crystal; space group; system; theory; remark; result
tetragonal Ba₃Sc₂S₆; No. 139; -; r²SCAN-L; -; mean atomic volume 27.4 Å3/atom
BaCaSe2; P4/mmm; -; HSE06 hybrid DFT; -; calculated Eg 2.90 eV
trigonal In₃Ga₅Se₅S₃; No. 156; -; rVV10; -; "C13 13.85 GPa; C33 38.34 GPa; C44 9.60 GPa; Poisson's ratio (Hill) 0.270"
tetragonal La₂Rh₂AlSi; No. 99; -; TM; -; electronic density of states near the Fermi level (within about 0.2 eV) 0.451 states/eV per atom
tetragonal Cd₄SnSe₅; No. 139; ε = +2% along [110], all other strain components zero; GGA-PBEsol; without LO-TO splitting; maximum zone-center phonon frequency (no LO-TO splitting) 162 cm-1
orthorhombic Na₂AgP; No. 63; -; PET-OMAD-S+D3(BJ) (machine-learned potential); -; mean atomic volume 19.7 Å3/atom
orthorhombic FrK₃I₄; No. 65; -; HISS+SOC; without LO-TO splitting; maximum zone-center phonon frequency (no LO-TO splitting) 114 cm-1
orthorhombic Ag₂ZnSiS₂Se₂; No. 42; -; r2SCAN meta-GGA; -; heat of formation -0.51 eV per atom
orthorhombic YAu; No. 63; -; MS-PBEl; -; calculated Eg 0.00 eV
cubic ZrAgAu₄; No. 216; lattice parameters set to ZrAgCu₄ values; HSE06 hybrid DFT; without LO-TO splitting; maximum zone-center phonon frequency (no LO-TO splitting) 420 cm-1
monoclinic CdZn₃Se₃Te; No. 8; -; r2SCAN meta-GGA; -; me* 0.12 m_0
orthorhombic Fe₂NiPd; No. 65; -; MS0; -; "electronic density of states near the Fermi level (within about 0.2 eV) 0.608 states/eV per atom; ⟨vF⟩ 4.740 10⁵ m/s; electron spin polarization in an energy window around EF -55.05 %; maximum site-projected spin moment 2.993 μ_B"